First-principles data

With hybrid DFT (HSE06), we obtain for Sn5O6 (P21/c, #14) a computed Eg^dir of 2.25 eV.